Simulation summary

| Compound | Space group | Case | Functional | DOS within ~0.2 eV of E_F [states/eV per atom] |
|---|---|---|---|---|
| WPt5 | P-62m | at 6 GPa | HSE12s | 0.800 |